First-principles data

gaseous LaCl2, name: lanthanum dichloride / ωB97M-V//ωB97X-D3(BJ) / La 6s share of the orbital emptied by vertical ionization: 55 % / La 5d share of the orbital emptied by vertical ionization: 35 % / share of the orbital emptied by vertical ionization that lies outside the free atoms' occupied shells: 9 % / root-mean-square radius of the orbital emptied by vertical ionization: 2.2 Å
gaseous LaS, name: lanthanum monosulfide / ωB97M-V//ωB97X-D3(BJ) / La 6s share of the orbital emptied by vertical ionization: 84 % / La 5d share of the orbital emptied by vertical ionization: 8 % / share of the orbital emptied by vertical ionization that lies outside the free atoms' occupied shells: 7 % / root-mean-square radius of the orbital emptied by vertical ionization: 2.4 Å